Simulation summary

Compound & Space group & Case & Theory & Remark & Formation energy [eV atom⁻¹] \\
\hline
VTiB$_2$ & P2$_1$/c & (2+2) SL & LAK & doubtful: it includes the strain energy of another functional's geometry & -0.86 \\
WBC & P2/m & (1+1) SL & DFT-HSE06 & - & 0.09 \\